Neutral Te_i in ZrBaTe6 in No. 38 (32-atom cell) was studied in DFT-LDA, where its density of states within about 0.4 eV of the Fermi level equals 0.396 states/eV per atom.
Within GGA-PBEsol, NbTaAsP in No. 25 is found to have a density of states within about 0.4 eV of the Fermi level of 0.230 states/eV per atom.
A neutral Si vacancy (site 2 of 4) in HfTiSi4 in P21/m (24-atom cell) was studied in GGA-PBEsol, where its density of states within about 0.4 eV of the Fermi level equals 0.313 states/eV per atom.
Within DFT-LDA, P_Se (next to 3 Zr) in PtZrS2Se2 in No. 164 (1 in 16) is found to have a density of states within about 0.4 eV of the Fermi level of 0.154 states/eV per atom.
Within GGA-PBE, S substituting for C in HfZrCN in R3m (1 in 7) is found to have a density of states within about 0.4 eV of the Fermi level of 0.243 states/eV per atom.
calcite-type FeBO3 was studied in GGA-PBEsol (remark: not the ground state; doubtful: two programs disagree under PBEsol), where its density of states within about 0.4 eV of the Fermi level equals 0.446 states/eV per atom.
GaIn2As2Sb in No. 156 was studied in PW91, where its density of states within about 0.4 eV of the Fermi level equals 0.075 states/eV per atom.
Neutral V_Ba in Al4Ba in No. 139 (25-atom cell) was studied in GGA-PBEsol, where its density of states within about 0.4 eV of the Fermi level equals 0.320 states/eV per atom.
Neutral As_Ga in Al2GaLa2As in No. 44 (30-atom cell) was studied in r²SCAN, where its density of states within about 0.4 eV of the Fermi level equals 0.351 states/eV per atom.
Si4Ge3C in No. 215 was studied in LAK, where its density of states within about 0.4 eV of the Fermi level equals 0.030 states/eV per atom.
AlW2N in No. 194 was studied in DFT-LDA, where its density of states within about 0.4 eV of the Fermi level equals 0.556 states/eV per atom.
C_N in TiHfBN in No. 160 (25% C) was studied in GGA-PBEsol, where its density of states within about 0.4 eV of the Fermi level equals 0.277 states/eV per atom.